DFT results

1. SbOBr in P4/nmm, tetragonal, biaxial ε∥ = +1.5%, (001) plane: rev-vdW-DF2 cell volume per atom 20 Å3/atom
2. Cu3PS4 in P-43m, cubic: r2SCAN meta-GGA (remark: without LO-TO splitting) highest Γ-point phonon frequency 437 cm-1; vs expt.: Cu3PS4 (Pmn21): highest zone-centre phonon 539 cm⁻¹ (298 K, A' mode, IR and Raman)
3. UPt4Au in F-43m: DFT (PBEsol) cell volume per atom 17 Å3/atom
4. Pb3Sb2O8 in C2/m, monoclinic: r²SCAN+rVV10 Sb-site bond length averaged over the 4 nearest neighbours 1.919 Å
5. ordered ZrVSi0.5Ge0.5 in I4mm, tetragonal: PET-OMat-S (machine-learned potential) K0 148 GPa
6. CAl4I6O in R3m, rhombohedral: mBEEF average electron effective mass 0.78 m_e
7. Sc4AuAg2In in R-3m, rhombohedral: r2SCAN meta-GGA E_form -0.5 eV atom⁻¹
8. FeCo4Pt in F-43m: HSE06 hybrid DFT net spin moment 1.9 μB/atom
9. Ca2Pt2In in Immm: DFT (PBEsol) min. optical phonon freq. at Γ (imag. as negative) 70.14 cm-1
10. RbCu4Bi3 in P4/mmm: r²SCAN+D3(BJ) (remark: doubtful: it includes the strain energy of another functional's geometry) E_form 0.1 eV atom⁻¹
11. Ti2VMoS8 in Pmm2, orthorhombic: DFT-LDA (remark: doubtful: it includes the strain energy of another functional's geometry) E_form -1.3 eV atom⁻¹
12. Ir7In in Fm-3m, cubic: PET-MAD-S 1.6 (machine-learned potential) G_Hill 156.3 GPa, E_VRH 393.1 GPa, elastic modulus C11 422.7 GPa, elastic modulus C12 193.2 GPa, elastic modulus C44 192.3 GPa, Poisson's ratio (Hill) 0.257
13. chalcopyrite AgAlTe2, biaxial ε∥ = -3%, (100) plane: r²SCAN-L hole conductivity effective mass (directional harmonic mean) 0.345 m_e
14. PuCl3 in P63/mmc: r2SCAN meta-GGA (remark: doubtful) min. optical phonon freq. at Γ (imag. as negative) 32.33 cm-1
15. AlB2NSb2 in P3m1: DFT (PBEsol) electronic density of states near the Fermi level (within about 0.2 eV) 0.103 states/eV per atom, G_Hill 68.63 GPa, E_VRH 170.2 GPa, elastic modulus C11 220.0 GPa, elastic modulus C12 60.79 GPa, elastic modulus C13 41.72 GPa
16. V2C in Pnma: optB86b-vdW electronic density of states near the Fermi level (within about 0.4 eV) 0.582 states/eV per atom
17. VMnAl2 in P4/mmm, tetragonal, biaxial ε∥ = -1.5%, (001) plane: r2SCAN meta-GGA theoretical energy gap 0.0 eV
18. AuAsSe in P21/m, at 6 GPa: DFT-LDA cell volume per atom 19 Å3/atom
19. H-type La2Si2O7 in P-1, triclinic, uniaxial strain ε = -1.6% along [010]: r2SCAN meta-GGA energy difference ΔE with respect to the unstrained lattice 1.675 meV/atom, σ (uniaxial, tension positive) -2.573 GPa
20. Hf2ZrSiO8 in P-42m, tetragonal: vdW-DF-cx (remark: doubtful: it includes the strain energy of another functional's geometry) E_form -3.5 eV atom⁻¹
21. Cd3BN3 in P4/mmm, tetragonal: SevenNet-l3i5 (machine-learned potential) K0 91 GPa
22. GdF3 in P63/m, hexagonal: r2SCAN meta-GGA cell volume per atom 14 Å3/atom
23. BaLaCuS2Se in Cmcm, orthorhombic: r2SCAN meta-GGA a-axis lattice constant 4.188 Å, b 13.77 Å, length of lattice vector c 11.12 Å, density 5.002 g/cm³, nearest-neighbor distance averaged over all atoms 2.609 Å
24. BaPbUCoO6 in I-4m2, tetragonal: HSE06 hybrid DFT (remark: doubtful: the run may have ended in a false, metastable or unconverged electronic or spin state) maximum site-projected spin moment 0.844 μB
25. Rh3PtCu4 in P2/m, monoclinic: r²SCAN-L theoretical energy gap 0.0 eV
26. Ta5W2 in I4/mmm: revTPSS electronic density of states near the Fermi level (within about 0.2 eV) 0.950 states/eV per atom
27. LuMoN3 in Ama2, orthorhombic: DFT (PBEsol) hole conductivity effective mass (directional harmonic mean) 0.776 m_e, 50th-percentile optical transition energy 4.525 eV
28. TlNbO4 in P2/c, monoclinic, in the InNbO4 lattice: DFT (PBEsol) (remark: doubtful) hole conductivity effective mass (directional harmonic mean) 1.210 m_e
29. TaMoAsSb in Imm2, orthorhombic: RPA@r²SCAN E_form -0.1 eV atom⁻¹
30. RuBi2O6 in C2/m, monoclinic, biaxial ε∥ = -1.6%, (100) plane: SevenNet-0 (machine-learned potential) energy difference ΔE with respect to the unstrained lattice 4.043 meV/atom, direction-averaged in-plane stress σip (positive for tension) -2.932 GPa
31. Pd3Zn2In in P4/mmm, tetragonal, uniaxial strain ε = -3.6% along [100]: DFT (PBEsol) cell volume per atom 15 Å3/atom
32. BaAgN in C2/c: HSE06 hybrid DFT theoretical energy gap 1.2 eV